{"formula": "Zn at the (11-21)[1-100] symmetric tilt grain boundary of hcp Ru", "case": "one solute atom per 0.84 nm²", "xc": "r²SCAN", "remark": "this method missed its lab check", "segregation energy at the most stable site, relative to a substitutional site in bulk Ru (negative = favorable segregation) [eV]": -0.61}